compound & space group & system & theory & density of states N(E) averaged over approximately E$_{F}$ ± 0.4 eV [states/eV per atom] \\
\hline
RbCd$_{4}$As$_{3}$ (rubidium cadmium arsenide) & R$\bar{3}$m & neutral Cd vacancy (3-fold site), 32 atoms/cell & PBE & 0.234 \\